Mg4HfSnSi2N8 (P1) / PET-OMat-S (machine-learned potential) / shear modulus (Hill average) 76.87 GPa / Young's modulus (Hill average) 195.0 GPa / Poisson's ratio (Hill average) 0.269 / longitudinal speed of sound in a polycrystal 7.213 km/s / transverse speed of sound in a polycrystal 4.058 km/s / elastic Debye temperature 579.1 K
TaNbP$_{2}$ (No. 187), at a pressure of 4 GPa / r2SCAN+rVV10 / density of states within about 0.2 eV of the Fermi level 0.148 states/eV per atom
NaLiTa$_{2}$O$_{4}$ (No. 164), biaxially strained by +1.6% in the (0001) plane / GW (G0W0 from PBE) / theoretical band gap 1.9 eV
Co$_{2}$NiCu (No. 139) / PW91 / density of states within about 0.2 eV of the Fermi level 1.124 states/eV per atom / mean Fermi velocity 2.705 10⁵ m/s / spin polarisation near the Fermi level -71.43 % / largest spin moment on one atom 1.666 μB